According to r2SCAN+rVV10 shifted to the HSE06 gap, orthorhombic RbLuZnTe₂S in Cmcm, orthorhombic has a calculated onset above band gap of 0.21 eV, an onset of direct absorption at 10 per μm of 3.03 eV, a direct absorption at 589 nm of 0.36 per μm and an efficiency of an ideal solar cell 0.5 μm thick by direct absorption of 17.5 %.